DFT results

An Y-for-Ga substitution (YGa) in ordered Ga0.125Al0.875N (#8) (ordered phase of the alloy) was studied in HSE06 (remark: this charge state isn't settled), where its nearest-neighbour Y–N distance, charge state 0 equals 2.14 Å and its Δr(Y) from the lattice site, q = 0 equals 0.06 Å.
Within DD-RSH-CAM, Y on Al's site in Al7BN8 (Cm) (an ordered alloy, on the 4b site with 4 N neighbours at a mean 1.90 Å) is found to have a nearest-neighbour Y–N distance, charge state +3 of 2.15 Å, a Δr(Y) from the lattice site, q = +3 of 0.37 Å, a nearest-neighbour Y–N distance, charge state +2 of 2.14 Å, a Δr(Y) from the lattice site, q = +2 of 0.31 Å, a nearest-neighbour Y–N distance, charge state 0 of 2.12 Å and a Δr(Y) from the lattice site, q = 0 of 0.08 Å.